Compound & System & Method & Remark & Lower limit of log_10[R$_{uptake}$(Cu(111))/R$_{uptake}$(Al$_2$O$_3$)] at 150 °C & Lower limit of log_10[R$_{uptake}$(Cu(111))/R$_{uptake}$(Al$_2$O$_3$)] at 250 °C & Lower limit of log_10[R$_{uptake}$(Cu(111))/R$_{uptake}$(Al$_2$O$_3$)] at 350 °C & Upper estimate of log10 of the uptake rate on Cu(111) relative to Al$_2$O$_3$ at 150 °C & Upper estimate of log10 of the uptake rate on Cu(111) relative to Al$_2$O$_3$ at 250 °C & Upper estimate of log10 of the uptake rate on Cu(111) relative to Al$_2$O$_3$ at 350 °C \\
\hline
clean (111) surface of copper in comparison with amorphous Al$_2$O$_3$ bearing 7.2 OH per square nanometer & initial uptake of HfCl4 after the inhibitor pyridine (100 Pa; a layer with a one-molecule gap in each cell wherever it stays), under 10 Pa of precursor & transition-state theory on rev-vdW-DF2//r2SCAN+rVV10 (no better than guessing on published processes) & this method missed its lab check on sticking probabilities; first steps on ideal surfaces, not a film's selectivity; one patch of a glass that a learned potential made; the limits are for a further step that takes 1 s or no time; the slab has a lower form; this approach missed its lab check on selectivity; uptake on Al2O3 may be too high; uptake on Cu(111) is rough & -8.8 & -10.2 & -11.1 & 0.0 & 0.0 & -0.1 \\